DFT results

the reaction Co(Cp)* + H* → Co* + CpH* on Co/Si-terminated CoSi2(110) was studied in optB88-vdW//rev-vdW-DF2 (remark: this method puts whole depositions too far uphill), where its energy of reaction with all species adsorbed separately equals -0.74 eV.